DFT results

Compound	Symmetry	Functional	Remark	Energy relative to the composition-weighted average of Ga₄Al₂P₃As₃ and Ga₄Al₂P₃Sb₃ in their Cm forms [meV atom⁻¹]
Ga4Al2P3Sb2As	Cm	DFT (PBEsol)	doubtful: it includes the strain energy of another functional's geometry	1.102